| compound | symmetry | theory | hole eff. mass (a direction) [m₀] |
|---|---|---|---|
| RbBa₂PuBr₈ | Pmmm | r2SCAN+rVV10 | 3.2 |